{"formula": "Zr7HfN8", "sg": "P-6m2", "case": "O_N (site 1 of 4), 4.17% O doping", "xc": "r2SCAN+SOC", "near-Fermi-level density of states (DOS, window half-width ≈ 0.4 eV) [states/eV per atom]": 0.266}
{"formula": "AlZr2Sc", "sg": "P4/mmm", "case": "Hf_Zr, 6.25% Hf doping", "xc": "optPBE-vdW", "near-Fermi-level density of states (DOS, window half-width ≈ 0.4 eV) [states/eV per atom]": 0.994}
{"formula": "W3GeSi5", "sg": "Fmm2", "case": "Nb substituting for W (next to 3 Ge and 7 Si), 16.7% Nb", "xc": "HSE06", "near-Fermi-level density of states (DOS, window half-width ≈ 0.4 eV) [states/eV per atom]": 0.181}
{"formula": "Co8Ti3Sc", "sg": "R3m", "xc": "r2SCAN", "remark": "doubtful: a missing or small moment may come from starting with too little spin, or none", "near-Fermi-level density of states (DOS, window half-width ≈ 0.4 eV) [states/eV per atom]": 1.275}
{"formula": "hR24-WB3", "sg": "R-3m", "xc": "HSE06", "near-Fermi-level density of states (DOS, window half-width ≈ 0.4 eV) [states/eV per atom]": 0.083}
{"formula": "Sn3ZnZr5", "sg": "P6_3/mcm", "case": "In_Sn, on 1 of 12 sublattice sites", "xc": "r2SCAN+SOC", "near-Fermi-level density of states (DOS, window half-width ≈ 0.4 eV) [states/eV per atom]": 0.708}
{"formula": "Ca2Ir2GaSi", "sg": "P4mm", "case": "Y substituting for Ca (8-fold site), 1 in 8", "xc": "AM05", "near-Fermi-level density of states (DOS, window half-width ≈ 0.4 eV) [states/eV per atom]": 0.450}
{"formula": "Al2Np", "sg": "Fd-3m", "case": "neutral v_Np, cell size N_atoms = 24", "xc": "HISS", "remark": "doubtful: the cells may be in different spin or electronic states, so their differences needn't come from the stated change", "near-Fermi-level density of states (DOS, window half-width ≈ 0.4 eV) [states/eV per atom]": 0.421, "spin polarisation of the electronic states near the Fermi level [%]": 14.62, "total magnetization of the cell [μB]": 29.1, "highest spin magnetic moment among all atomic sites [μB]": 3.910}